Computed values

We ran HSE06 on InRu₂W (Fm-3m, #225) and found that its theoretical band gap is 0.00 eV.